Calculated properties

Compound	Symmetry	System	Functional	Enthalpy referenced to the rock salt (B1) polymorph [meV per atom]
rhombohedral GeSe	R3m	at 2 GPa	PET-OMat-S (machine-learned potential)	-12.74